DFT-r2SCAN predicts that a Zn atom (bonded to 4 O; 2.30 Å from the defect) at an O vacancy with one H 3.3 Å away (charge -1; as H on metal; the missing O was bonded to 2 In and 2 Zn; the metals nearest to the vacant site are In at 1.6 Å, Zn at 1.8 Å, Zn at 2.0 Å, Zn at 2.3 Å and Zn at 3.6 Å) in a-In–Ga–Zn–O with cation ratio In:Ga:Zn = 5:1:6 (remark: such values missed their lab check; a learned potential made the glass; it may ionize in a larger cell; metals trap two of the electrons, and in HSE06 such forms are almost never as stable as charge +1; the sign means little, as η is near 1) has a quadrupole coupling C_Q of ⁶⁷Zn of 26.1 MHz and a field-gradient asymmetry η of 0.95. HSE06 on r2SCAN geometries gives a Zn atom (neighbours O at 1.94, 1.97 and 2.03 Å; H at 1.72 Å; nearest metal Ga at 2.76 Å; 1.72 Å from the defect) at an O vacancy holding one H (charge +1; as H on metal; the missing O was bonded to 1 Ga and 3 Zn; nearest metals Zn at 1.9 Å, Zn at 1.9 Å, Ga at 2.0 Å, Zn at 2.4 Å and Zn at 3.7 Å) in amorphous gallium zinc oxide with an atomic Ga:Zn ratio of 1:1 (remark: such values missed their lab check; a learned potential made the glass) a quadrupole coupling C_Q of ⁶⁷Zn of 25.8 MHz and a field-gradient asymmetry η of 0.51. DFT-PBEsol predicts that the band of the bend of OH bonded to Si (mixed with the motion of the slab's own bonds; the 3rd highest in wavenumber of 3 such; one mode per cell) at the reacting site after the step Ge-O-H* + HfCl4 → Ge-O-HfCl3* + HCl (earlier: GeCl4 binds at O-H and loses Cl as HCl, then H2O replaces the grafted group's Cl with OH, releasing HCl (three times)) on (101) surface of α-cristobalite SiO2 with 4.9 Q³ silanols/nm² (1.6 nm² cell) (remark: not checked against measurements; the product may have lower forms; less sure, as it couples to atoms that were held; rough, from few k-points) has an infrared intensity (per cell, summed over both in-plane directions) of 5.6 km/mol. ωB97M-V/SMD//B3LYP-D4 gives the reaction of the SiCN model cluster Si(CH3)2(NH2)-NHSiH3 with OH⁻ and N(CH3)4⁺ in water that breaks the Si–N bond (3 further explicit waters, etchant at 1 mol/L, its parts already together, associative path) (remark: this method missed its lab check) a Gibbs energy of the reactant complex relative to the separated reactants (25 °C) of 20.7 kJ/mol, a Gibbs energy of the first transition state relative to the separated reactants (Si-O forms, 25 °C) of 63.9 kJ/mol, a Gibbs energy of the intermediate relative to the separated reactants (adduct, 25 °C) of 59.3 kJ/mol, a Gibbs energy of the second transition state relative to the separated reactants (Si-N breaks and H transfer, 25 °C) of 79.5 kJ/mol and a Gibbs energy of the product complex relative to the separated reactants (25 °C) of -24.6 kJ/mol. PBE0-D3(BJ)/SMD//B3LYP-D4 gives HF-assisted water attack on SiH(SiH3)2–Br (molecular model of halogen-etched silicon) with Si–Br bond rupture in aqueous solution (3 further explicit waters, etchant at 1 mol/L, associative path) (remark: this method missed its lab check; counts from a minimum that may not be reached; rough, as its top isn't a saddle) a Gibbs energy barrier at 25 °C (largest rise from the reactants or any minimum reached first, even off the path) of 34.7 kJ/mol. RPBE//rev-vdW-DF2 gives RhF6* dissociation to RhF5* + F* on C2H5/Rh(111) with 5.0 C2H5 species/nm² (1.01 nm² cell) an activation barrier from the adsorbed reactant of 0.79 eV. harmonic transition-state theory on r2SCAN+rVV10//rev-vdW-DF2 gives *SiCl3N(C(CH3)(NCH3))(CH3) → *Me-amd + *SiCl3 on CoSi2(110) (Co/Si-term.) (Me-amd: N,N'-dimethylacetamidinate) (remark: the same calculation in rev-vdW-DF2 missed its lab check on barriers; the saddle is mainly another motion than the bond's breaking) a log10 of the backward rate constant in s⁻¹ (300 °C, per site at unit coverages) of -7.9 and a log10 of the reaction probability per collision from the gas (300 °C) of -5.1. DFT-r2SCAN gives an O atom (bonded to 4 Zn; 2.96 Å from the defect) at interstitial H (charge -1; as H on metal; nearest metals Zn at 1.6 Å, Zn at 1.8 Å, Ga at 3.2 Å, Ga at 3.4 Å and Zn at 3.5 Å) in amorphous Ga-Zn oxide (Ga:Zn = 1:2) (remark: such values missed their lab check; a learned potential made the glass; usually not the lowest form at this charge; includes a lasting rearrangement of the glass) a quadrupole coupling C_Q of ¹⁷O of -1.72 MHz and a field-gradient asymmetry η of 0.49. HSE06 on r2SCAN geometries gives an In atom (bonded to 5 O and 1 H; to 6 O without the defect; 2.01 Å from the defect) at an O vacancy holding one H (charge +1; as H on metal; the missing O was bonded to 1 In and 2 Ga; nearest metals Ga at 1.9 Å, In at 2.3 Å, Ga at 2.5 Å, Ga at 2.8 Å and Ga at 3.5 Å) in amorphous indium gallium oxide with an atomic In:Ga ratio of 1:2 (remark: such values missed their lab check, which had only other elements; a learned potential made the glass) a quadrupole coupling C_Q of ¹¹⁵In of -190 MHz. transition-state theory with Eckart tunneling on PW6B95-D3(BJ)//ωB97X-D3(BJ) predicts that the ligand-exchange pathway from RuH(O)F3 + SiH4 to RuH2(O)F2 + SiH3F in the gas phase (remark: not checked against measurements; a species has a lower, rearranged form) has a log10 of the rate constant in cm³ molecule⁻¹ s⁻¹ (100 °C, high-pressure limit) of -20.5, a log10 of the rate constant in cm³ molecule⁻¹ s⁻¹ (200 °C, high-pressure limit) of -19.0, a log10 of the rate constant in cm³ molecule⁻¹ s⁻¹ (300 °C, high-pressure limit) of -18.0 and a log10 of the rate constant in cm³ molecule⁻¹ s⁻¹ (400 °C, high-pressure limit) of -17.3. rev-vdW-DF2 gives the reaction ScBr3* → ScBr2* + Br* on Al/Sc-terminated Al3Sc(111) precovered with 8.6 CH3 per nm² (1.16 nm² cell) (remark: the barrier may be too high, as the path starts above the reactants' lowest state; the saddle has no imaginary mode on a rigid slab) a Sc-Br distance in the transition state (breaking bond) of 4.06 Å, a net Bader charge on the adsorbate in the transition state of -0.22 e and a zero-point correction to the forward barrier of 0.00 eV. DD-PBE0 on HSE06 geometries predicts that a Mn_Ti center in anatase TiO2 (charge -1, spin 2, about D2d symmetry, nucleus: O with 1 Mn at 1.90 Å and 2 Ti at 1.95 Å, 1.9 Å from the atom with the most spin, mean of 2 alike) has an isotropic ¹⁷O hyperfine coupling a of -0.52 MHz, an axial ¹⁷O hyperfine coupling b (A∥ = a + 2b) of 2.10 MHz, a quadrupole coupling eQVzz/h of ¹⁷O of 2.62 MHz and a net spin on the atom (in its Voronoi cell) of 0.002 electrons. HSE06 on r2SCAN geometries predicts that an O atom (bonded to 4 In; 2.89 Å from the defect) at interstitial H (charge -1; as H on metal; nearest metals In at 1.9 Å, In at 1.9 Å, In at 2.5 Å, In at 3.1 Å and In at 3.4 Å) in amorphous indium zinc oxide with an atomic In:Zn ratio of 2:1 (remark: such values missed their lab check; a learned potential made the glass; the structure isn't a minimum in HSE06; usually not the lowest form at this charge; includes a lasting rearrangement of the glass) has a quadrupole coupling C_Q of ¹⁷O of -2.19 MHz. r2SCAN+rVV10//rev-vdW-DF2 gives CH3* on p-cymene-precovered Ru(0001) (0.6 cymene/nm²) (1.59 nm² cell, cymene: p-cymene) (remark: the same calculation in rev-vdW-DF2 missed its lab check on clean surfaces; the clean surface's cell may differ in width) a change in adsorption energy from the clean surface (positive if weaker) of 0.12 eV. r2SCAN on HSE06 geometries gives a Mo_Al center in corundum (Al2O3) (charge +1, spin 1, about C1 symmetry) a net spin on all the Al atoms of 0.04 electrons, a net spin on all the Mo atoms of 1.56 electrons and a net spin on all the O atoms of 0.40 electrons. DFT-PBEsol gives a freestanding (110) thin film (t = 0.73 nm) of Ni (space group Fm-3m) (6 atomic layers) a relaxed interlayer spacing (layers 1 and 2 from the top) of 1.104 Å, a relaxed interlayer spacing (layers 2 and 3 from the top) of 1.247 Å and a relaxed interlayer spacing (layers 3 and 4 from the top) of 1.223 Å. r2SCAN on r2SCAN+rVV10 geometries gives a slab model of the monoclinic Hf0.5Zr0.5O2 (001) surface (P21/c, free-standing, 6 cation layers) (Hf and Zr in alternate planes, 2×1 cell, bare, doped with 2 La for Hf and 1 O vacancy per 53 Å² cell, dopants in the middle layers) (remark: not checked against measurements) a solution energy (taking up hexagonal La2O3 and giving off monoclinic HfO2) of 0.479 eV per La. HSE06 on r2SCAN geometries gives a Ga atom (with a share of the trapped electrons; neighbours O at 1.92, 1.93 and 1.94 Å; nearest metal Zn at 2.49 Å; 1.62 Å from the defect) at an O vacancy holding one H (charge -1; as H on metal; the missing O was bonded to 1 Ga and 2 Zn; nearest metals Ga at 1.6 Å, Zn at 1.7 Å, Zn at 2.3 Å, Zn at 3.1 Å and Zn at 3.2 Å) in amorphous In-Ga-Zn oxide (In:Ga:Zn = 1:1:4) (remark: such values missed their lab check; a learned potential made the glass; metals trap two of the electrons, and in HSE06 such forms are almost never as stable as charge +1) a quadrupole coupling C_Q of ⁷¹Ga of -24.5 MHz and a field-gradient asymmetry η of 0.33. DD-r2SCAN predicts that the Y_Hf-H_i complex in HfZrO4 (space group Pc) (an ordered alloy, in its lowest form at each charge) (remark: not checked against measurements) has a lowest principal value of the elastic dipole (positive if it expands the crystal) (charge 0) of 8.5 eV, a middle principal value of the elastic dipole (positive if it expands the crystal) (charge 0) of 11.8 eV and a highest principal value of the elastic dipole (positive if it expands the crystal) (charge 0) of 13.9 eV. DFT-r2SCAN gives an N vacancy near the heterointerface of Al0.5Ga0.5N grown pseudomorphically on GaN(0001) (6.1 Å into the Al0.5Ga0.5N from interface 1, the Ga face, (0001), of GaN against Al0.5Ga0.5N, at a site bonded to 2 Al + 2 Ga) (remark: one site in one model; the same calculation in HSE06 missed its lab check) an effective correlation energy U (charge +2) of 0.01 eV, an effective correlation energy U (charge +1) of 2.65 eV and an effective correlation energy U (charge 0) of 0.39 eV. HSE06 ΔSCF on r2SCAN geometries predicts that the Al_Si-O_C complex in 4H-SiC (4H polytype, charge -1, on the Si site with 4 C at 1.88 to 1.89 Å and the C site with 4 Si at 1.88 to 1.90 Å, atom: O with 2 Si at 1.71 to 1.75 Å and 1 Al at 1.91 Å, part of the defect) (remark: such values missed their lab check) has a core-level O 1s binding-energy shift (relative to O on C's site at charge +2) of -2.72 eV. rev-vdW-DF2//r2SCAN+rVV10 predicts that the CF2/monoclinic ZrO2(001) adsorption system, bare surface (coverage 0.93 per nm², reacted: split into CF (on O and Zr) and F (on Zr), 1 C-F bond opened) (remark: not checked against measurements; the surface is metastable, as it has a lower form; other products may be lower) has a reactive adsorption energy from the gas (negative if exothermic) of -4.01 eV. PBEsol on r2SCAN geometries predicts that one impact of a neutral 25 eV Ar atom on bare Si(100), with buckled dimers (p(2×2)) (incident at 30° from the normal, on a line that passes 0.69 Å from Si at the top and 1.27 Å from Si 1.4 Å below the top, slab at 0 K) (remark: not checked against measurements; not converged with the k-mesh; one trajectory, not a mean) has a lasting energy change (of the relaxed slab and whatever left it, at rest, over the untouched slab and the free projectile) of 2.50 eV. HSE06 on r2SCAN geometries gives an In atom (bonded to 4 O and 1 H; to 5 O without the defect; 1.94 Å from the defect) at interstitial H (charge -1; as H on metal; nearest metals In at 1.9 Å, In at 1.9 Å, Ga at 2.3 Å, In at 3.2 Å and Ga at 3.3 Å) in amorphous indium gallium oxide with an atomic In:Ga ratio of 2:1 (remark: such values missed their lab check, which had only other elements; a learned potential made the glass; usually not the lowest form at this charge) a quadrupole coupling C_Q of ¹¹⁵In of 301 MHz.